r2SCAN gives AlHf₂Rh₆Sc₃ (Immm) (remark: doubtful: the cell and its end members may not have kept one structure) an enthalpy of mixing ΔH_mix from the Fm3̄m end members ScHfRh₂ and ScAlRh₂ of 16.85 meV per atom.